Y2GaAlN4 (C2/m)
functional: HSE06
computed electronic band gap: 2.17 eV

MnFe4Co2Pt (I4/mmm)
functional: r2SCAN
polycrystalline longitudinal sound velocity: 5.348 km s⁻¹
isotropic aggregate VS: 2.912 km s⁻¹
θD^el: 417.0 K

Na2CaBe2F8 (R-3m)
functional: SG4
computed electronic band gap: 7.08 eV

KAgCrO4 (I-4)
functional: r2SCAN
remark: doubtful: it relaxed to a cell whose proportions differ from the given one's by over 8%
cell volume per atom: 20.0 Å^3/atom